formula; space group; system; method; remark; axial hyperfine parameter b of ⁹¹Zr (defined by A∥ = a + 2b) [MHz]
HfZrO4; Pc; substitutional strontium impurity at the hafnium site (Sr(Hf)), polar orthorhombic phase, Hf and Zr in alternate (001) planes, charge -1, spin 1/2, about C1 symmetry, nucleus: Zr with 7 O at 2.03 to 2.29 Å, 4.01 Å from the atom with the most spin; PBEsol on HSE06 geometries; "this charge is never the stable one; the isotropic part lacks core polarization"; -5.97
monoclinic ZrO2; P2_1/c; substitutional carbon impurity at the oxygen site paired with a substitutional magnesium impurity at the zirconium site (C(O)–Mg(Zr)), charge +1, spin 1/2, on the O site with 3 Zr at a mean 2.09 Å, about C1 symmetry, nucleus: Zr with 7 O at 2.10 to 2.20 Å, 3.36 Å from the atom with the most spin; PBEsol on HSE06 geometries; "this charge is never the stable one; the isotropic part lacks core polarization"; -1.52